Relaxed structures from a DFT study of C on N's site next to Zn on Al's site in AlN (P63mc)

They can include metastable forms and reference structures, such as a clean host or a free molecule. Learned potentials proposed many of the starting structures, and made any amorphous part.

A periodic cell (Al149CN149Zn), relaxed in HSE06:
300
Lattice="15.5237 0 0 -7.7618 13.4439 0 0 0 14.9044" pbc="T T T"
Al -0.002 1.792 -0.001
Al 3.101 1.788 0.001
Al 6.211 1.788 0.001
Al 9.314 1.792 -0.001
Al 12.418 1.792 -0.001
Al -1.554 4.481 -0.001
Al 1.55 4.481 0.001
Al 4.656 4.459 0.003
Al 7.763 4.481 0.001
Al 10.867 4.481 -0.001
Al -0.007 7.17 0
Al 3.084 7.181 0.004
Al 6.229 7.181 0.004
Al 9.319 7.17 0
Al -4.657 9.86 0
Al -1.554 9.859 0
Al 1.549 9.863 0.001
Al 4.656 9.86 0.002
Al 7.764 9.863 0.001
Al -3.106 12.547 0
Al 3.104 12.548 0
Al 6.209 12.548 0
N -0.004 1.791 1.898
N 3.093 1.771 1.896
N 6.219 1.771 1.896
N 9.316 1.791 1.898
N 12.418 1.792 1.897
N 4.656 4.361 1.893
N -1.556 4.48 1.898
N 1.547 4.479 1.9
N 7.766 4.479 1.9
N 10.869 4.48 1.898
N -3.106 7.172 1.894
N -0.026 7.172 1.895
N 2.997 7.23 1.892
N 6.315 7.23 1.892
N 9.339 7.172 1.895
N -4.655 9.861 1.897
N -1.556 9.861 1.897
N 1.538 9.878 1.896
N 4.656 9.862 1.901
N 7.775 9.878 1.896
N -6.209 12.547 1.895
N -3.106 12.545 1.897
N -0.002 12.547 1.895
N 3.104 12.55 1.898
N 6.209 12.55 1.898
Zn 4.656 6.276 2.284
Al 1.546 0.889 2.483
Al 4.656 0.893 2.48
Al 7.767 0.889 2.483
Al 10.868 0.896 2.484
Al 13.969 0.896 2.484
Al -0.005 3.582 2.484
Al 3.09 3.562 2.484
Al 6.222 3.562 2.484
Al 9.318 3.582 2.484
Al 12.418 3.583 2.484
Al -1.563 6.273 2.483
Al 1.522 6.274 2.484
Al 7.791 6.274 2.484
Al 10.876 6.273 2.483
Al -3.106 8.963 2.482
Al -0.005 8.964 2.48
Al 3.089 8.985 2.485
Al 6.224 8.985 2.485
Al 9.317 8.964 2.48
Al -4.658 11.652 2.482
Al -1.553 11.652 2.482
Al 1.548 11.66 2.483
Al 4.656 11.654 2.485
Al 7.765 11.66 2.483
N 1.543 0.887 4.382
N 4.656 0.89 4.383
N 7.77 0.887 4.382
N 10.868 0.896 4.382
N 13.968 0.896 4.382
N 3.079 3.547 4.382
N 6.233 3.547 4.382
N -0.006 3.581 4.383
N 9.319 3.581 4.383
N 12.418 3.582 4.382
N -1.568 6.27 4.382
N 1.496 6.271 4.381
N 7.816 6.271 4.381
N 10.881 6.27 4.382
N -3.106 8.963 4.382
N -0.008 8.966 4.383
N 3.08 9.001 4.383
N 6.233 9.001 4.383
N 9.321 8.966 4.383
N -4.658 11.652 4.382
N -1.553 11.652 4.382
N 1.547 11.663 4.382
N 4.656 11.654 4.384
N 7.765 11.664 4.382
C 4.657 6.285 4.582
Al -0.004 1.79 4.968
Al 3.093 1.766 4.969
Al 6.22 1.766 4.969
Al 9.317 1.79 4.968
Al 12.418 1.792 4.968
Al 4.656 4.36 4.962
Al -1.556 4.479 4.967
Al 1.546 4.479 4.966
Al 7.767 4.48 4.966
Al 10.869 4.479 4.967
Al -3.106 7.172 4.971
Al -0.034 7.174 4.97
Al 2.99 7.225 4.963
Al 6.323 7.225 4.963
Al 9.346 7.174 4.97
Al -4.653 9.862 4.968
Al -1.558 9.862 4.968
Al 1.533 9.881 4.97
Al 4.656 9.859 4.967
Al 7.78 9.882 4.97
Al -6.209 12.547 4.97
Al -3.106 12.544 4.968
Al -0.002 12.547 4.97
Al 3.104 12.549 4.968
Al 6.208 12.549 4.968
N -0.001 1.791 6.867
N 3.103 1.788 6.868
N 6.21 1.788 6.868
N 9.314 1.791 6.867
N 12.418 1.792 6.867
N -1.554 4.482 6.867
N 1.549 4.481 6.866
N 4.656 4.474 6.864
N 7.763 4.481 6.866
N 10.867 4.482 6.867
N -3.106 7.172 6.869
N -0.007 7.172 6.869
N 3.093 7.176 6.868
N 6.22 7.176 6.868
N 9.32 7.173 6.869
N -4.656 9.861 6.866
N -1.555 9.861 6.866
N 1.546 9.863 6.868
N 4.656 9.86 6.866
N 7.766 9.863 6.869
N -6.209 12.548 6.868
N -3.106 12.547 6.866
N -0.002 12.548 6.868
N 3.103 12.548 6.867
N 6.209 12.548 6.867
Al 4.656 6.277 7.439
Al 1.549 0.895 7.455
Al 4.656 0.894 7.454
Al 7.763 0.895 7.455
Al 10.866 0.896 7.452
Al 13.97 0.896 7.452
Al -0.004 3.583 7.451
Al 3.094 3.58 7.453
Al 6.218 3.58 7.453
Al 9.317 3.583 7.451
Al 12.418 3.584 7.452
Al -1.557 6.273 7.455
Al 1.54 6.27 7.455
Al 7.773 6.27 7.455
Al 10.87 6.273 7.455
Al -3.106 8.964 7.454
Al -0.004 8.965 7.454
Al 3.102 8.974 7.454
Al 6.211 8.974 7.454
Al 9.317 8.965 7.455
Al -4.657 11.652 7.454
Al -1.554 11.652 7.454
Al 1.55 11.655 7.455
Al 4.656 11.654 7.451
Al 7.762 11.655 7.455
N 10.866 0.896 9.35
N 13.97 0.896 9.35
N -0.001 3.585 9.349
N 3.105 3.586 9.349
N 6.208 3.586 9.349
N 9.314 3.585 9.349
N 12.418 3.585 9.35
N 4.656 6.275 9.338
N 4.656 11.652 9.348
N 1.551 0.897 9.351
N 4.656 0.896 9.35
N 7.762 0.897 9.351
N -1.554 6.273 9.352
N 1.551 6.274 9.351
N 7.762 6.274 9.351
N 10.866 6.273 9.352
N -3.106 8.963 9.351
N -0.002 8.963 9.351
N 3.104 8.963 9.35
N 6.209 8.963 9.35
N 9.314 8.963 9.351
N -4.658 11.652 9.351
N -1.553 11.652 9.351
N 1.552 11.652 9.351
N 7.761 11.652 9.351
Al -0.002 1.793 9.937
Al 3.104 1.792 9.936
Al 6.208 1.792 9.936
Al 9.314 1.793 9.937
Al 12.418 1.792 9.936
Al -1.554 4.481 9.937
Al 1.55 4.481 9.936
Al 4.656 4.484 9.937
Al 7.763 4.481 9.936
Al 10.866 4.481 9.937
Al -3.106 7.171 9.937
Al -0.003 7.171 9.937
Al 3.106 7.169 9.937
Al 6.207 7.17 9.937
Al 9.315 7.171 9.937
Al -4.657 9.86 9.938
Al -1.554 9.86 9.938
Al 1.55 9.86 9.937
Al 4.656 9.861 9.936
Al 7.763 9.86 9.937
Al -6.21 12.548 9.937
Al -3.106 12.548 9.938
Al -0.001 12.548 9.937
Al 3.104 12.548 9.937
Al 6.208 12.548 9.937
N -0.001 1.793 11.833
N 3.104 1.793 11.832
N 6.209 1.793 11.832
N 9.314 1.793 11.833
N 12.418 1.792 11.833
N -1.553 4.481 11.833
N 1.551 4.481 11.832
N 4.656 4.485 11.837
N 7.762 4.481 11.832
N 10.866 4.481 11.833
N -3.106 7.171 11.833
N -0.001 7.171 11.832
N 3.107 7.169 11.837
N 6.206 7.169 11.837
N 9.314 7.171 11.832
N -4.658 9.859 11.834
N -1.553 9.859 11.834
N 1.551 9.859 11.832
N 4.656 9.86 11.832
N 7.762 9.859 11.832
N -6.21 12.548 11.833
N -3.106 12.548 11.834
N -0.001 12.548 11.833
N 3.104 12.548 11.833
N 6.208 12.548 11.833
Al 1.551 0.896 12.419
Al 4.656 0.897 12.42
Al 7.762 0.896 12.419
Al 10.866 0.896 12.42
Al 13.97 0.896 12.42
Al -0.002 3.585 12.421
Al 3.102 3.584 12.419
Al 6.21 3.584 12.419
Al 9.314 3.585 12.421
Al 12.418 3.585 12.42
Al -1.554 6.273 12.419
Al 1.55 6.273 12.419
Al 4.656 6.274 12.437
Al 7.763 6.273 12.419
Al 10.866 6.273 12.419
Al -3.106 8.963 12.42
Al -0.001 8.963 12.421
Al 3.104 8.965 12.419
Al 6.209 8.965 12.419
Al 9.314 8.963 12.421
Al -4.658 11.652 12.42
Al -1.553 11.652 12.42
Al 1.552 11.652 12.419
Al 4.656 11.652 12.421
Al 7.761 11.652 12.419
N 1.549 0.895 14.315
N 4.656 0.896 14.317
N 7.763 0.895 14.315
N 10.866 0.896 14.317
N 13.97 0.896 14.317
N -0.002 3.584 14.318
N 3.098 3.581 14.313
N 6.214 3.581 14.313
N 9.315 3.584 14.318
N 12.418 3.584 14.317
N -1.556 6.272 14.315
N 1.544 6.271 14.313
N 4.656 6.274 14.349
N 7.768 6.271 14.313
N 10.868 6.272 14.315
N -3.106 8.963 14.317
N -0.001 8.963 14.317
N 3.103 8.97 14.313
N 6.21 8.97 14.313
N 9.314 8.963 14.317
N -4.658 11.652 14.317
N -1.553 11.652 14.317
N 1.552 11.654 14.315
N 4.656 11.653 14.318
N 7.761 11.654 14.315
Al -3.106 7.17 14.902
Al -6.21 12.548 14.902
Al -0.001 12.548 14.902

A periodic cell (Al149CN149Zn, charge -1, net moment 1 μB), relaxed in HSE06:
300
Lattice="15.5237 0 0 -7.7618 13.4439 0 0 0 14.9044" pbc="T T T"
Al 0 1.793 0.002
Al 3.103 1.795 0.002
Al 6.21 1.795 0.002
Al 9.313 1.793 0.002
Al 12.418 1.792 0.001
Al -1.552 4.481 0.002
Al 1.555 4.483 0
Al 4.656 4.47 0.007
Al 7.757 4.483 0
Al 10.865 4.481 0.002
Al -3.106 7.169 0.001
Al 0 7.168 0.002
Al 3.094 7.175 0.007
Al 6.218 7.175 0.007
Al 9.312 7.168 0.002
Al -4.659 9.858 0.002
Al -1.552 9.858 0.002
Al 1.554 9.859 0.002
Al 4.656 9.854 0
Al 7.758 9.859 0.002
Al -6.211 12.548 0.001
Al -3.106 12.549 0.002
Al 0 12.548 0.001
Al 3.104 12.547 0.002
Al 6.208 12.547 0.002
N -0.004 1.791 1.899
N 3.092 1.771 1.895
N 6.22 1.771 1.895
N 9.316 1.791 1.899
N 12.418 1.792 1.899
N 4.656 4.356 1.867
N -1.556 4.479 1.899
N 1.548 4.479 1.898
N 7.764 4.479 1.898
N 10.868 4.479 1.899
N -3.106 7.171 1.896
N -0.025 7.171 1.895
N 2.996 7.232 1.867
N 6.317 7.232 1.867
N 9.338 7.171 1.895
N -4.655 9.86 1.898
N -1.556 9.86 1.898
N 1.539 9.879 1.895
N 4.656 9.862 1.898
N 7.774 9.879 1.895
N -6.21 12.547 1.896
N -3.106 12.544 1.898
N -0.001 12.547 1.896
N 3.104 12.55 1.899
N 6.208 12.55 1.899
Zn 4.656 6.273 2.422
Al 1.548 0.891 2.485
Al 4.656 0.897 2.481
Al 7.764 0.891 2.485
Al 10.867 0.897 2.486
Al 13.969 0.897 2.486
Al 0.002 3.586 2.486
Al 3.104 3.571 2.486
Al 6.208 3.571 2.486
Al 9.311 3.586 2.486
Al 12.418 3.584 2.486
Al -1.559 6.273 2.485
Al 1.54 6.281 2.486
Al 7.772 6.281 2.486
Al 10.872 6.273 2.485
Al -3.106 8.962 2.483
Al 0 8.962 2.481
Al 3.092 8.969 2.486
Al 6.22 8.969 2.486
Al 9.313 8.962 2.481
Al 4.656 11.648 2.486
Al -4.659 11.652 2.483
Al -1.553 11.652 2.483
Al 1.549 11.657 2.485
Al 7.764 11.657 2.485
N 1.543 0.886 4.384
N 4.656 0.886 4.383
N 7.769 0.886 4.384
N 10.867 0.897 4.384
N 13.969 0.897 4.384
N 3.082 3.542 4.383
N 6.23 3.542 4.383
N -0.004 3.583 4.385
N 9.316 3.583 4.385
N 12.418 3.583 4.384
N -1.566 6.272 4.384
N 1.504 6.277 4.383
N 7.809 6.277 4.383
N 10.879 6.272 4.384
N -3.106 8.963 4.383
N -0.01 8.967 4.383
N 3.077 9.002 4.383
N 6.235 9.002 4.383
N 9.322 8.967 4.383
N -4.658 11.651 4.383
N -1.554 11.651 4.383
N 1.546 11.663 4.384
N 4.656 11.654 4.385
N 7.766 11.663 4.384
C 4.656 6.274 4.541
Al -0.001 1.793 4.967
Al 3.096 1.774 4.969
Al 6.216 1.773 4.969
Al 9.313 1.793 4.967
Al 12.418 1.792 4.969
Al 4.656 4.415 4.965
Al -1.553 4.481 4.967
Al 1.559 4.486 4.963
Al 7.753 4.486 4.963
Al 10.865 4.481 4.967
Al -3.106 7.171 4.971
Al -0.021 7.173 4.969
Al 3.046 7.203 4.966
Al 6.266 7.203 4.966
Al 9.333 7.173 4.969
Al 4.656 9.85 4.963
Al -4.655 9.86 4.968
Al -1.556 9.86 4.968
Al 1.539 9.875 4.969
Al 7.773 9.875 4.969
Al -6.21 12.547 4.971
Al -3.106 12.544 4.968
Al -0.002 12.547 4.971
Al 3.104 12.547 4.967
Al 6.208 12.547 4.967
N -0.002 1.791 6.867
N 3.101 1.782 6.87
N 6.211 1.782 6.87
N 9.314 1.791 6.867
N 12.418 1.792 6.868
N -1.555 4.481 6.867
N 1.55 4.48 6.867
N 4.656 4.451 6.885
N 7.762 4.48 6.867
N 10.867 4.481 6.867
N -3.106 7.172 6.87
N -0.012 7.173 6.87
N 3.077 7.185 6.886
N 6.235 7.185 6.886
N 9.324 7.173 6.87
N -4.655 9.86 6.868
N -1.556 9.86 6.868
N 1.544 9.867 6.87
N 4.656 9.86 6.867
N 7.769 9.867 6.87
N -6.209 12.547 6.87
N -3.106 12.544 6.868
N -0.003 12.547 6.87
N 3.103 12.549 6.867
N 6.209 12.549 6.867
Al 0 3.585 7.449
Al 9.313 3.585 7.449
Al 4.656 6.274 7.397
Al 4.656 11.65 7.449
Al 1.55 0.894 7.454
Al 4.656 0.894 7.453
Al 7.762 0.894 7.454
Al 10.866 0.896 7.452
Al 13.97 0.896 7.452
Al 3.1 3.578 7.453
Al 6.212 3.578 7.453
Al 12.418 3.585 7.452
Al -1.556 6.273 7.454
Al 1.544 6.274 7.453
Al 7.769 6.274 7.453
Al 10.868 6.273 7.454
Al -3.106 8.963 7.454
Al -0.003 8.964 7.453
Al 3.1 8.969 7.453
Al 6.213 8.969 7.453
Al 9.315 8.964 7.453
Al -4.657 11.651 7.454
Al -1.554 11.651 7.454
Al 1.55 11.654 7.454
Al 7.762 11.654 7.454
N -0.004 3.583 9.348
N 9.316 3.583 9.348
N 4.656 6.274 9.323
N 4.656 11.655 9.348
N 1.549 0.895 9.352
N 4.656 0.894 9.351
N 7.763 0.895 9.352
N 10.866 0.896 9.351
N 13.97 0.896 9.351
N 3.099 3.581 9.352
N 6.213 3.581 9.352
N 12.418 3.584 9.351
N -1.555 6.273 9.352
N 1.545 6.272 9.352
N 7.767 6.272 9.352
N 10.868 6.273 9.352
N -3.106 8.963 9.352
N -0.003 8.964 9.351
N 3.103 8.969 9.352
N 6.21 8.969 9.352
N 9.315 8.964 9.351
N -4.658 11.651 9.352
N -1.554 11.651 9.352
N 1.551 11.654 9.352
N 7.761 11.654 9.352
Al -0.002 1.793 9.936
Al 3.104 1.792 9.936
Al 6.209 1.792 9.936
Al 9.314 1.793 9.936
Al 12.418 1.792 9.937
Al -1.553 4.48 9.936
Al 1.549 4.48 9.933
Al 4.656 4.486 9.92
Al 7.763 4.48 9.933
Al 10.866 4.48 9.936
Al -3.106 7.17 9.938
Al -0.002 7.17 9.936
Al 3.108 7.167 9.92
Al 6.204 7.167 9.92
Al 9.314 7.17 9.936
Al -4.658 9.859 9.938
Al -1.553 9.859 9.938
Al 1.551 9.859 9.936
Al 4.656 9.861 9.933
Al 7.762 9.859 9.936
Al -6.211 12.548 9.938
Al -3.106 12.548 9.938
Al -0.001 12.548 9.938
Al 3.105 12.548 9.936
Al 6.208 12.548 9.936
N -0.002 1.792 11.834
N 3.104 1.79 11.831
N 6.209 1.79 11.831
N 9.314 1.792 11.834
N 12.418 1.792 11.835
N -1.554 4.48 11.834
N 1.549 4.479 11.827
N 4.656 4.483 11.822
N 7.764 4.479 11.827
N 10.866 4.48 11.834
N -3.106 7.17 11.834
N -0.003 7.171 11.831
N 3.105 7.169 11.822
N 6.207 7.169 11.822
N 9.316 7.171 11.831
N -4.658 9.859 11.835
N -1.554 9.859 11.835
N 1.549 9.86 11.831
N 4.656 9.862 11.828
N 7.763 9.86 11.831
N -6.21 12.547 11.834
N -3.106 12.547 11.835
N -0.001 12.547 11.834
N 3.104 12.548 11.834
N 6.208 12.548 11.834
Al 1.552 0.897 12.421
Al 4.656 0.897 12.421
Al 7.761 0.897 12.421
Al 10.865 0.896 12.422
Al 13.971 0.896 12.422
Al 0 3.586 12.422
Al 3.104 3.586 12.413
Al 6.208 3.586 12.413
Al 9.312 3.586 12.422
Al 12.418 3.585 12.422
Al -1.552 6.274 12.421
Al 1.553 6.273 12.413
Al 4.656 6.274 12.423
Al 7.759 6.273 12.413
Al 10.865 6.274 12.421
Al -3.106 8.962 12.422
Al 0 8.962 12.421
Al 3.105 8.961 12.413
Al 6.207 8.961 12.413
Al 9.312 8.962 12.421
Al 4.656 11.65 12.422
Al -4.658 11.651 12.422
Al -1.553 11.651 12.422
Al 1.552 11.651 12.421
Al 7.76 11.651 12.421
N 1.549 0.895 14.316
N 4.656 0.896 14.317
N 7.763 0.895 14.316
N 10.866 0.896 14.319
N 13.97 0.896 14.319
N -0.003 3.584 14.318
N 3.097 3.581 14.303
N 6.215 3.581 14.303
N 9.315 3.584 14.318
N 12.418 3.584 14.319
N -1.555 6.272 14.316
N 1.545 6.27 14.303
N 4.656 6.274 14.321
N 7.767 6.27 14.303
N 10.868 6.272 14.316
N -3.106 8.963 14.318
N -0.001 8.963 14.317
N 3.104 8.97 14.303
N 6.209 8.97 14.303
N 9.314 8.963 14.317
N -4.658 11.651 14.318
N -1.553 11.651 14.318
N 1.552 11.654 14.316
N 4.656 11.653 14.318
N 7.761 11.654 14.316

A periodic cell (Al149CN149Zn, charge -2), relaxed in HSE06:
300
Lattice="15.5237 0 0 -7.7618 13.4439 0 0 0 14.9044" pbc="T T T"
Al 0.001 1.794 0.004
Al 3.105 1.802 0.003
Al 6.208 1.802 0.003
Al 9.311 1.794 0.004
Al 12.418 1.792 0.004
Al -1.551 4.482 0.004
Al 4.656 4.48 0.003
Al 10.863 4.482 0.004
Al -3.106 7.168 0.003
Al 0.008 7.165 0.003
Al 3.103 7.17 0.003
Al 6.209 7.17 0.003
Al 9.304 7.165 0.003
Al -4.661 9.857 0.005
Al -1.55 9.857 0.005
Al 1.56 9.853 0.003
Al 7.752 9.853 0.003
Al -6.212 12.548 0.003
Al 0.001 12.548 0.003
Al 3.105 12.545 0.004
Al 6.208 12.545 0.004
Al -3.106 12.551 0.005
N 4.656 4.349 1.836
N 2.99 7.235 1.836
N 6.323 7.235 1.836
N -0.004 1.791 1.901
N 3.091 1.771 1.896
N 6.222 1.771 1.896
N 9.317 1.792 1.901
N 12.418 1.792 1.9
N -1.555 4.478 1.901
N 1.549 4.48 1.894
N 7.763 4.48 1.895
N 10.868 4.478 1.901
N -3.106 7.169 1.898
N -0.025 7.169 1.895
N 9.338 7.169 1.895
N -4.655 9.86 1.9
N -1.556 9.86 1.9
N 1.54 9.88 1.895
N 4.656 9.861 1.894
N 7.772 9.88 1.895
N -6.21 12.547 1.898
N -3.106 12.544 1.9
N -0.001 12.547 1.898
N 3.105 12.55 1.901
N 6.207 12.55 1.901
Al 1.55 0.894 2.487
Al 4.656 0.902 2.481
Al 7.762 0.894 2.487
Al 10.866 0.896 2.488
Al 13.97 0.896 2.488
Al 0.008 3.59 2.488
Al 3.12 3.585 2.486
Al 6.193 3.585 2.486
Al 9.304 3.59 2.488
Al 12.418 3.584 2.488
Al -1.556 6.273 2.487
Al 1.56 6.287 2.486
Al 7.753 6.287 2.486
Al 10.868 6.273 2.487
Al 3.096 8.948 2.485
Al 6.216 8.948 2.485
Al -3.106 8.961 2.485
Al 0.005 8.959 2.481
Al 9.308 8.959 2.481
Al 4.656 11.64 2.488
Al -4.659 11.651 2.485
Al -1.552 11.651 2.485
Al 1.55 11.653 2.487
Al 7.762 11.653 2.487
Zn 4.656 6.273 2.583
N 1.544 0.885 4.385
N 4.656 0.884 4.384
N 7.768 0.885 4.385
N 10.867 0.897 4.386
N 13.969 0.897 4.386
N 3.087 3.542 4.385
N 6.226 3.542 4.385
N -0.002 3.584 4.387
N 9.314 3.584 4.387
N 12.418 3.583 4.386
N -1.566 6.273 4.385
N 1.506 6.28 4.385
N 7.807 6.279 4.385
N 10.879 6.272 4.385
N -3.106 8.963 4.385
N -0.011 8.968 4.384
N 3.076 8.998 4.384
N 6.237 8.998 4.384
N 9.323 8.968 4.384
N -4.657 11.65 4.385
N -1.554 11.65 4.385
N 1.546 11.663 4.385
N 4.656 11.652 4.387
N 7.767 11.663 4.385
C 4.656 6.273 4.575
Al 0.002 1.794 4.967
Al 3.099 1.781 4.968
Al 6.214 1.781 4.968
Al 9.311 1.794 4.967
Al 12.418 1.792 4.969
Al -1.55 4.482 4.967
Al 1.571 4.492 4.961
Al 4.656 4.457 4.985
Al 7.741 4.492 4.961
Al 10.863 4.482 4.967
Al -3.106 7.17 4.971
Al -0.013 7.171 4.968
Al 3.084 7.181 4.985
Al 6.229 7.181 4.985
Al 9.326 7.171 4.968
Al 4.656 9.836 4.961
Al -4.656 9.859 4.969
Al -1.555 9.859 4.969
Al 1.544 9.868 4.968
Al 7.768 9.868 4.968
Al -6.21 12.547 4.971
Al -3.106 12.545 4.969
Al -0.001 12.547 4.971
Al 3.105 12.544 4.967
Al 6.208 12.544 4.967
N -0.003 1.79 6.868
N 3.097 1.773 6.871
N 6.215 1.773 6.871
N 9.315 1.79 6.868
N 12.418 1.792 6.869
N 4.656 4.411 6.913
N -1.556 4.48 6.868
N 1.549 4.479 6.869
N 7.763 4.479 6.869
N 10.869 4.48 6.868
N -3.106 7.172 6.871
N -0.02 7.173 6.871
N 3.043 7.205 6.914
N 6.269 7.205 6.914
N 9.333 7.173 6.871
N -4.654 9.861 6.869
N -1.557 9.861 6.869
N 1.539 9.873 6.871
N 4.656 9.861 6.869
N 7.774 9.873 6.871
N -6.208 12.546 6.871
N -3.105 12.543 6.869
N -0.003 12.546 6.871
N 3.103 12.55 6.868
N 6.21 12.55 6.868
Al 4.656 6.273 7.282
Al 0.001 3.586 7.447
Al 9.311 3.586 7.447
Al 4.656 11.648 7.447
Al 1.55 0.892 7.454
Al 4.656 0.894 7.451
Al 7.763 0.892 7.454
Al 10.866 0.896 7.452
Al 13.971 0.896 7.452
Al 3.1 3.571 7.457
Al 6.213 3.571 7.457
Al 12.418 3.585 7.452
Al -1.557 6.273 7.454
Al 1.538 6.276 7.457
Al 7.775 6.276 7.457
Al 10.87 6.273 7.454
Al -3.106 8.963 7.454
Al -0.002 8.963 7.451
Al 3.095 8.973 7.457
Al 6.218 8.972 7.457
Al 9.315 8.963 7.451
Al -4.657 11.651 7.454
Al -1.554 11.651 7.454
Al 1.55 11.655 7.454
Al 7.763 11.654 7.454
N -0.008 3.581 9.347
N 9.32 3.581 9.347
N 4.656 6.273 9.282
N 4.656 11.659 9.347
N 1.548 0.892 9.353
N 4.656 0.892 9.351
N 7.765 0.892 9.353
N 10.867 0.896 9.352
N 13.969 0.896 9.352
N 3.091 3.574 9.355
N 6.222 3.574 9.355
N 12.418 3.583 9.352
N -1.558 6.272 9.353
N 1.536 6.267 9.355
N 7.777 6.267 9.355
N 10.871 6.272 9.353
N -3.105 8.962 9.354
N -0.004 8.964 9.351
N 3.101 8.979 9.355
N 6.211 8.979 9.355
N 9.317 8.964 9.351
N -4.658 11.651 9.354
N -1.553 11.651 9.354
N 1.551 11.656 9.353
N 7.762 11.656 9.353
Al -0.002 1.792 9.937
Al 3.103 1.79 9.936
Al 6.209 1.79 9.936
Al 9.314 1.792 9.937
Al 12.418 1.792 9.938
Al -1.553 4.48 9.937
Al 1.547 4.478 9.931
Al 4.656 4.495 9.889
Al 7.765 4.478 9.931
Al 10.866 4.48 9.937
Al -3.106 7.169 9.94
Al -0.002 7.17 9.936
Al 3.116 7.163 9.889
Al 6.197 7.163 9.889
Al 9.315 7.17 9.936
Al -4.658 9.858 9.939
Al -1.553 9.858 9.939
Al 1.551 9.86 9.936
Al 4.656 9.863 9.931
Al 7.762 9.86 9.936
Al -6.211 12.547 9.94
Al -3.105 12.548 9.939
Al 0 12.547 9.94
Al 3.105 12.548 9.937
Al 6.208 12.548 9.937
N -0.002 1.791 11.834
N 3.104 1.786 11.83
N 6.209 1.786 11.83
N 9.315 1.792 11.834
N 12.418 1.792 11.836
N -1.554 4.48 11.834
N 1.545 4.477 11.823
N 4.656 4.481 11.8
N 7.767 4.477 11.823
N 10.867 4.48 11.834
N -3.106 7.17 11.836
N -0.006 7.173 11.83
N 3.104 7.169 11.8
N 6.208 7.169 11.8
N 9.319 7.173 11.83
N -4.657 9.859 11.836
N -1.554 9.859 11.836
N 1.546 9.862 11.83
N 4.656 9.866 11.823
N 7.766 9.862 11.83
N -6.21 12.547 11.836
N -3.106 12.546 11.836
N -0.001 12.547 11.836
N 3.104 12.549 11.834
N 6.209 12.549 11.834
Al 1.553 0.897 12.423
Al 4.656 0.898 12.423
Al 7.76 0.897 12.423
Al 10.865 0.895 12.424
Al 13.971 0.895 12.424
Al 0.002 3.586 12.423
Al 3.107 3.589 12.403
Al 6.206 3.589 12.403
Al 9.311 3.586 12.423
Al 12.418 3.585 12.424
Al -1.551 6.274 12.423
Al 1.557 6.274 12.403
Al 4.656 6.273 12.402
Al 7.756 6.274 12.403
Al 10.864 6.274 12.423
Al -3.106 8.962 12.424
Al 0.001 8.961 12.423
Al 3.106 8.957 12.403
Al 6.206 8.957 12.403
Al 9.312 8.961 12.423
Al 1.552 11.649 12.423
Al 4.656 11.648 12.423
Al 7.76 11.649 12.423
Al -4.658 11.651 12.424
Al -1.553 11.651 12.424
N 1.55 0.895 14.317
N 4.656 0.896 14.318
N 7.763 0.895 14.317
N 10.866 0.896 14.32
N 13.97 0.896 14.32
N -0.003 3.583 14.318
N 3.096 3.581 14.289
N 6.217 3.581 14.289
N 9.316 3.583 14.318
N 12.418 3.584 14.32
N -1.555 6.272 14.317
N 1.545 6.268 14.289
N 4.656 6.273 14.29
N 7.768 6.268 14.289
N 10.867 6.272 14.317
N -3.106 8.962 14.32
N -0.001 8.962 14.318
N 3.105 8.971 14.289
N 6.208 8.971 14.289
N 9.313 8.962 14.318
N -4.658 11.651 14.32
N -1.553 11.651 14.32
N 1.552 11.653 14.317
N 4.656 11.653 14.318
N 7.761 11.653 14.317
Al 1.561 4.486 14.902
Al 7.752 4.486 14.902
Al 4.656 9.848 14.902
